[r2SCAN] InNaRb2I4 (P2/m, #10): mean bond length between the Rb site and its 6 nearest neighbours = 3.665 Å
[r2SCAN] Rb6H4IBr (C2/m): mean bond length between the Rb site and its 6 nearest neighbours = 3.231 Å
[r2SCAN] CsRbSn2O3 (C2): mean bond length between the Rb site and its 6 nearest neighbours = 3.103 Å
[HSE06] NaLa2RbTe4 (P2/m): mean bond length between the Rb site and its 6 nearest neighbours = 3.556 Å
[r2SCAN] Rb3Tl2InO6 (C2/m): mean bond length between the Rb site and its 6 nearest neighbours = 2.848 Å
[HSE06] In2Rb3I5 (C2/m, #12): mean bond length between the Rb site and its 6 nearest neighbours = 3.689 Å
[r2SCAN] RbSbO2 (C2/c, #15): mean bond length between the Rb site and its 6 nearest neighbours = 3.011 Å
[HSE06] rubidium carbodiimide (Rb2CN2) (C2/m, #12): mean bond length between the Rb site and its 6 nearest neighbours = 3.053 Å
[HSE06] rubidium hexafluoroantimonate (RbSbF6) (Fm-3m, #225) (remark: doubtful: two programs disagree under PBEsol): mean bond length between the Rb site and its 6 nearest neighbours = 2.814 Å
[PBEsol] CdRbCs2F6 (C2/m, #12): mean bond length between the Rb site and its 6 nearest neighbours = 2.638 Å